| compound | system | theory | remark | result |
|---|---|---|---|---|
| gas-phase oxygen atom transfer reaction Ru(C6H6) + N2O → RuO(C6H6) + N2 | - | r2SCAN-D4//ωB97X-D3(BJ) (ωB97X-V for some structures) | the same calculation in ωB97M-V missed its lab check on transition metals' reaction enthalpies | heat of reaction ΔH at 298 K -325.7 kJ/mol |
| clean W(110) surface | inhibitor layer of butylsilane (bound by SiH3(nBu) → SiC4H11* + ½ H2), slab cell with a surface area of 1.48 nm² | RPBE//r2SCAN+rVV10 | r2SCAN+rVV10 missed its lab check on layers' densities and losses; a denser layer of further products may form | areal density at saturation (limit: no sites left, or further molecules bound more than 2.0 eV less strongly than the first) 4.7 molecules per nm² |
| Si(100)-(2×1), with one H on each dimer atom versus methylated amorphous SiO2 (a model of SiOCH), with 2.8 Si-CH3 and 1.4 OH per nm² | initial uptake of tricarbonyl(2,3-dimethylbutadiene)ruthenium with no inhibitor, precursor at 10 Pa | transition-state theory on ωB97M-V//r2SCAN+rVV10 (no better than guessing on published processes) | r2SCAN+rVV10 missed its lab check on sticking probabilities; first steps on ideal surfaces, not a film's selectivity; one patch of a glass that a learned potential made; the slab may have a lower form; this approach missed its lab check on selectivity; uptake on SiOCH may be too low | log₁₀[r_uptake(H-terminated Si)/r_uptake(SiOCH)] at 150 °C -2.4 |
| thermal ALD of Rh on Rh(111) from Rh(EtCp)(CO)2, then H2 | doses: 10 Pa for 2 s then 100 Pa for 10 s, with 5 s purges | a mean-field microkinetic model on optB88-vdW//rev-vdW-DF2 (worse than guessing on published processes) | this model missed its lab check; the model has no sink for the precursor's carbon, so any that stays limits growth; self-limited growth | net growth per cycle (GPC) of Rh at 100 °C 0.24 atoms/nm²; net growth per cycle (GPC) of Rh at 400 °C 22 atoms/nm² |
| loss of one O atom from adsorbed MoO2Cl2 to the Mo(110) surface, leaving MoOCl2* and O*, at an oxygen precoverage of 10.7 atoms per nm² | lateral cell area: 1.12 nm² | harmonic transition-state theory on RPBE//rev-vdW-DF2 | the layer has a lower arrangement that the search missed; the barrier may be far too high, as the path may not begin at the reactant's lowest pose; the layer rearranges into a higher form than its reference, and a lower one may exist; may be too fast, as any rise to the separated fragments isn't counted | log10 of the reactive sticking coefficient at 300 °C, neglecting site blocking by the layer -5.9 |
| amorphous oxide with a metal composition of In:Ga:Zn = 1:3:6 | Ga atom (bonded to 4 O; 3.71 Å from the defect) at an O vacancy holding one H (charge +1; as H on metal; the missing O was bonded to 1 Ga and 3 Zn; nearest metals Ga at 1.7 Å, Zn at 2.1 Å, Zn at 2.4 Å, Zn at 2.8 Å and Zn at 3.3 Å) | r2SCAN | not checked against measurements; a learned potential made the glass; without the cell's charged background, about 0.2 eV higher per unit of positive charge; with the core hole its sign may differ | initial-state contribution to the Ga 1s binding energy shift from the average over Ga atoms in the defect-free film 0.58 eV; initial-state ΔBE(Ga 1s) vs. the same atom without the defect -0.01 eV |
| Ge(100)-p(2×2) + 3.1 H/nm², adsorbed on the bare buckled-dimer surface | removal of one surface atom as GeH2(g), A = 1.28 nm² per surface cell | rev-vdW-DF2//r2SCAN+rVV10 | not checked against measurements; an upper bound | minimum removal energy over the sites sampled, any ligands coming from the surface 4.07 eV |
| the Σ33 (441)[1-10] symmetric tilt grain boundary in bcc Ta | - | r2SCAN | not checked against measurements; may depend on the cell's size | work of separation W_sep to relaxed, clean crystal surfaces 4.26 J/m^2 |